DFT results

Within r2SCAN meta-GGA, Sb2 Sr1 (P21/m) is found to have a mean Sr–neighbor distance (10 nearest neighbors) of 3.545 Å.